Simulation summary

Task: estimate the r2SCAN on HSE06 geometries result for the titanium-tin pair (TiHf–SnHf) in monoclinic hafnia (charge -1, spin 1/2, about C1 symmetry, nucleus: Ti with 7 O at 2.02 to 2.28 Å, part of the defect and with the most spin) (remark: transition-metal guests' couplings missed their lab check; much of the isotropic part may be the PAW potential's error; the orbital term is left out, and may be large; in a test radical the isotropic part was over 25% off the all-electron value).
Answer: A_iso(⁴⁷Ti) 22.7 MHz

Q: What does DD-PBE0 on HSE06 geometries give for titanium incorporated on the lanthanum sublattice (TiLa) in hexagonal lanthana (charge 0, spin 1/2, about Cs symmetry, nucleus: Ti with 4 O at 1.91 to 2.03 Å, part of the defect and with the most spin) (remark: transition-metal guests' couplings missed their lab check; much of the isotropic part may be the PAW potential's error; the orbital term is left out, and may be large)?
A: The A_iso(⁴⁷Ti) is 44.0 MHz.

Q: What does PBEsol on HSE06 geometries give for the titanium-carbon pair (TiZr–CO) in monoclinic zirconium dioxide (#14) (charge -1, spin 1/2, on the O site with 4 Zr at a mean 2.21 Å, about C1 symmetry, nucleus: Ti with 6 O at 1.91 to 2.42 Å and 1 C at 1.99 Å, part of the defect, 1.99 Å from the atom with the most spin) (remark: transition-metal guests' couplings missed their lab check; this charge is never the stable one; much of the isotropic part may be the PAW potential's error; the orbital term is left out, and may be large)?
A: The A_iso(⁴⁷Ti) is 1.84 MHz.

Q: What does r2SCAN on HSE06 geometries give for silver incorporated on the titanium sublattice (AgTi) in rutile titania (#136) (charge -2, spin 1/2, about C2h symmetry, nucleus: Ti with 6 O at 1.85 to 2.00 Å, 3.58 Å from the atom with the most spin, mean of 4 alike) (remark: hardly checked against measurements for such a metal; in a test radical the isotropic part was over 25% off the all-electron value)?
A: The A_iso(⁴⁷Ti) is 0.08 MHz and the axial component of the ⁴⁷Ti hyperfine tensor, (A∥ − a_iso)/2 is -0.23 MHz.

Q: What does PBEsol on HSE06 geometries give for the titanium-carbon pair (TiSi–CSi) in beta-silicon nitride (charge -3, spin 1/2, about C1 symmetry, nucleus: Ti with 4 N at 1.91 to 2.07 Å, part of the defect and with the most spin) (remark: transition-metal guests' couplings missed their lab check; much of the isotropic part may be the PAW potential's error; the orbital term is left out, and may be large)?
A: The A_iso(⁴⁷Ti) is 34.3 MHz.

Q: What does r2SCAN on HSE06 geometries give for the sodium-sodium pair (NaSr–NaSr) in tetragonal STO (charge -1, spin 1/2, about C1 symmetry, nucleus: Ti with 6 O at 1.84 to 2.09 Å, 2.07 Å from the atom with the most spin, mean of 2 alike) (remark: this charge is never the stable one; some of the distortion may be the host's own; in a test radical the isotropic part was over 25% off the all-electron value)?
A: The A_iso(⁴⁷Ti) is 3.98 MHz and the axial component of the ⁴⁷Ti hyperfine tensor, (A∥ − a_iso)/2 is -0.20 MHz.

Q: What does HSE give for the titanium-carbon pair (TiIn–CO) in bixbyite indium(III) oxide (charge +2, spin 1/2, on the In site with 6 O at a mean 2.19 Å, about C1 symmetry, nucleus: Ti with 5 O at 1.97 to 2.07 Å and 1 C at 1.99 Å, part of the defect, 1.99 Å from the atom with the most spin) (remark: transition-metal guests' couplings missed their lab check)?
A: The A_iso(⁴⁷Ti) is 3.03 MHz and the axial component of the ⁴⁷Ti hyperfine tensor, (A∥ − a_iso)/2 is 1.00 MHz.